Calculated properties

r²SCAN+rVV10 run on Y-doped 180° (110) domain wall (Y on the Hf site) in the polar orthorhombic Pca2_1 phase of Hf0.5Zr0.5O2, with the tetragonal pattern reversed and the polar layers in register, cations ordered in planes that alternate along c, charge -1, defect at (0, 0, 0) of the non-polar parent's cell, one defect per 74 Å² of wall finished: shortest Y bond length at the most stable site at the domain wall = 2.17 Å, Y Bader charge at the energetically favored wall site = 2.24 e, minimum bond length at Y in the domain where the defect is lowest in energy = 2.16 Å, net Bader charge of Y in the lower-energy domain = 2.24 e
r²SCAN+rVV10 run on substitutional Y on the Zr site with a paired O vacancy at the 180° domain boundary on the (100) plane in polar Pca2₁ ZrO2, with the tetragonal pattern reversed and the polar layers in register, charge +1, defect at (0, 0, 0) and (0.25, -0.25, -0.25) of the non-polar parent's cell, 3-fold O site, one defect per 51 Å² of wall finished: shortest Y bond length at the most stable site at the domain wall = 2.13 Å, Y Bader charge at the energetically favored wall site = 2.24 e, minimum bond length at Y in the domain where the defect is lowest in energy = 2.12 Å, net Bader charge of Y in the lower-energy domain = 2.23 e
r²SCAN+rVV10 run on Y-doped 180° (010) domain wall (Y on the Hf site) in the polar orthorhombic Pca2_1 phase of HfO2, with the tetragonal pattern kept and the polar layers in register, at -1% biaxial strain across the polar axis, charge -1, defect at (0, 0, 0) of the non-polar parent's cell, one defect per 53 Å² of wall finished: shortest Y bond length at the most stable site at the domain wall = 2.19 Å, Y Bader charge at the energetically favored wall site = 2.25 e, minimum bond length at Y in the domain where the defect is lowest in energy = 2.14 Å, net Bader charge of Y in the lower-energy domain = 2.24 e